According to r2SCAN, Rh_Si in beta-Si3N4 (charge state +1) has a minimum principal value of the onsite force-constant tensor Φii of the rhodium atom of 18.5 eV/Å², an on-site IFC of Rh (intermediate axis) of 31.5 eV/Å² and an on-site force constant of Rh along the stiffest direction of 42.5 eV/Å².